Simulation summary

Formula	Space group	Case	Functional	Remark	Formation energy [eV]
cubic CuSn<sub>2</sub>S<sub>4</sub>	Fd-3m, #227	neutral sulfur vacancy, 28-atom supercell, referenced to the pure elements	DFT-LDA	doubtful: it includes the strain energy of another functional's geometry	1.61
triclinic AgGaBr<sub>2</sub>I<sub>2</sub>	P1, #1	neutral helium in an interstitial position, 30-atom supercell, referenced to the pure elements	AM05	doubtful: it includes the strain energy of another functional's geometry	0.23
Sr3LaPt8	Cm	neutral Pt vacancy (site 1 of 4), 36-atom cell, from the pure elements	HSE06 hybrid DFT	doubtful: it includes the strain energy of another functional's geometry	2.32
tetragonal HfNb<sub>2</sub>VC<sub>4</sub>	I4/mmm, #139	neutral niobium on the hafnium site, 32-atom supercell, referenced to the pure elements	r2SCAN+D3(BJ)-ATM+SOC	doubtful: it includes the strain energy of another functional's geometry	0.79
Sr3CaAl8	Cm	neutral Sr vacancy (next to 12 Al, 3 Ca and 1 Sr), 36-atom cell, from the pure elements	DFT-LDA	doubtful: it includes the strain energy of another functional's geometry	2.24
cubic SrPdAg<sub>4</sub>	F-43m, #216	neutral palladium on the silver site, 24-atom supercell, referenced to the pure elements	SOGGA	doubtful: it includes the strain energy of another functional's geometry	-0.19
monoclinic In<sub>2</sub>Al<sub>2</sub>N<sub>3</sub>P	Pm, #6	neutral indium vacancy (next to 2 N and 2 P), -2.4% biaxial strain in the (001) plane of the ordered structure, 32-atom supercell, referenced to the pure elements	r2SCAN meta-GGA	doubtful: it includes the strain energy of another functional's geometry	-1.42
Ge15Si	Fmm2	neutral Ge vacancy (site 3 of 5), 32-atom cell, Ge-rich	SevenNet-0 (machine-learned potential)	-	1.37
triclinic In<sub>6</sub>AlSb<sub>7</sub>	P1, #1	neutral indium vacancy (site 4 of 6), 28-atom supercell, referenced to the pure elements	PET-OMat-S (machine-learned potential)	-	2.19
orthorhombic Pd<sub>5</sub>Te	Cmmm, #65	neutral tellurium vacancy, 36-atom host supercell, Pd-rich regime	SevenNet-l3i5 (machine-learned potential)	-	1.11
InGaAs2	R3	neutral In vacancy (site 2 of 2), 32-atom cell, from the pure elements	r2SCAN meta-GGA	-	2.45
rhombohedral Al<sub>7</sub>P<sub>6</sub>As	R3m, #160	neutral aluminum vacancy (site 7 of 7), 56-atom supercell, referenced to the pure elements	r2SCAN meta-GGA	-	5.22
rhombohedral ScNi<sub>8</sub>Au<sub>3</sub>	R3m, #160	neutral nickel vacancy (site 1 of 4), 36-atom supercell, referenced to the pure elements	r2SCAN meta-GGA	doubtful: it includes the strain energy of another functional's geometry	-0.03
Y2Rh3Si	R-3m	neutral Y vacancy, 24-atom cell, from the pure elements	DFT (PBEsol)	-	2.36
triclinic Zr<sub>3</sub>S	P1, #1	neutral argon in an interstitial position, 32-atom host supercell, S-rich regime	MACE-MPA-0 (machine-learned potential)	-	1.00
orthorhombic ScGe<sub>3</sub>	Cmcm, #63	neutral germanium vacancy (site 3 of 3), 32-atom host supercell, Sc-rich regime	DFT-LDA	doubtful: it includes the strain energy of another functional's geometry	0.94